Computed values

reaction [Ce(HO$_2$)(H$_2$O)$_6$]²⁺ + HO$_2$⁻ ⇌ [Ce(HO$_2$)$_2$(H$_2$O)$_5$]⁺ + H$_2$O in aqueous solution, ligand, in any protonation state: peroxide | PBE0-D3(BJ)/SMD//B3LYP-D4 with 12 explicit outer waters (remark: the same calculation in ωB97M-V/SMD missed its lab check; the method's mean absolute error on like measurements is 2.2 log units) | binding constant expressed as log10 K at 25 °C 4.8
cubic CdS in F$\bar{4}$3m, C$_{\mathrm{S}}$ | r²SCAN | d$_{NN}$(C–Cd) at q = 0 2.23 Å | off-center displacement of C (charge state 0) 0.09 Å | d$_{NN}$(C–Cd) at q = -1 2.18 Å | off-center displacement of C (charge state -1) 0.09 Å
amorphous InGaZnO4 of low density (5.24 g/cm³), Ga atom (neighbours O at 1.84, 1.87, 1.92, 2.07 and 2.09 Å; nearest metal Ga at 3.08 Å; 2.52 Å from the defect) at interstitial H (charge +1; as a hydroxyl; nearest metals Ga at 2.4 Å, Ga at 2.5 Å, Ga at 2.5 Å, Ga at 2.6 Å and Zn at 2.8 Å) | r²SCAN (remark: not checked against measurements; a learned potential made the glass; without the cell's charged background, about 0.2 eV higher per unit of positive charge; with the core hole its sign may differ) | initial-state Ga 1s core-level binding energy shift relative to the Ga average in the defect-free film 0.62 eV | defect-induced initial-state shift in the Ga 1s binding energy of the same atom 0.45 eV
subsurface interstitial C under the Ru/Si-terminated CsCl-type RuSi(110) surface, energetically most favourable site up to 2.15 Å into the slab, at 1.4 C atoms per square nanometre | RPBE on rescaled rev-vdW-DF2 geometries (remark: the same calculation in rev-vdW-DF2 missed its lab check on pure metals) | C absorption energy relative to CH$_4$(g) − 2 H$_2$(g) (negative if exothermic) 3.62 eV | energy difference ΔE with respect to C at the surface adsorption site 0.93 eV
gas-phase dissociation InH(OEt) → In(OEt) + H | ωB97M-V//ωB97X-D3(BJ) (remark: not checked against measurements) | BDE at 0 K 0.91 eV
wz-AlN:Sr,Ti with 25% Sr and 25% Ti as percentages of all cation sites, σ = 0, single SQS configuration, Al$_{24}$Sr$_{12}$Ti$_{12}$N$_{48}$ | r2SCAN+rVV10 | average Bader charge of Al 2.48 e | average Bader charge of Sr 1.44 e | average Bader charge of Ti 1.98 e | average Bader charge of N -2.09 e
the (30-31) twin boundary in WC-type MoP | PBEsol (remark: not checked against measurements) | γ$_{GB}$ 1.492 J/m2
gaseous Sr(iPr-amd)2, iPr-amd: N,N'-diisopropylacetamidinato | PBE0-D3(BJ) | r(Sr-N) between the central atom and the ligand 2.482 Å | intrinsic atomic orbital charge on the central Sr 1.78 e | net Bader charge on the Sr center 1.63 e
wz-AlN:Ca,V with 8.33% Ca and 4.17% V as percentages of all cation sites, σ = 0, single SQS configuration, Al$_{42}$Ca$_4$V$_2$N$_{48}$ | HSE06 on r2SCAN+rVV10 geometries (remark: this method missed its lab check) | calculated E$_{gap}$ (counting any defect levels) 2.43 eV
gas-phase dissociative ionization e⁻ + SnH2(NMe2) → SnH(NMe2)⁺ + H + 2 e⁻ | CCSD(T)//ωB97X-D3(BJ) (remark: not checked against measurements) | 0 K thermochemical limit for the reaction 9.28 eV
amorphous Al2O3 with 7.2 OH per nm², reaction O-H* + MoCl5 → O-MoCl4* + HCl at a full inhibitor layer of bis(dimethylamino)dimethylsilane (bound by SiMe2(NMe2)2 + H* → SiC4H12N* + C2H7N; 1.8 per nm²), less one molecule per cell,, 1.11 nm² cell | rev-vdW-DF2//r2SCAN+rVV10 (remark: not checked against measurements; one patch of a glass that a learned potential made; the slab has a lower form) | E$_{TS}$ relative to the separated reactants -1.01 eV | activation barrier from the adsorbed state 0.48 eV | E$_{TS}$(inhibited) − E$_{TS}$(uninhibited), each at its best site 0.01 eV | reaction energy to the adsorbed products, relative to the separated reactants -1.83 eV | reaction energy from the separated reactants to the separated products -1.40 eV
Ir(111) surface reaction AlH$_2$(N(CH$_3$)$_3$) → AlH$_2$ + N(CH$_3$)$_3$ (all species adsorbed) | RPBE//rev-vdW-DF2 (remark: this method puts whole depositions too far uphill; a bond is so stretched that an adsorbate may be little more than its pieces) | reaction energy E$_{rxn}$, non-interacting separate adsorbates 0.79 eV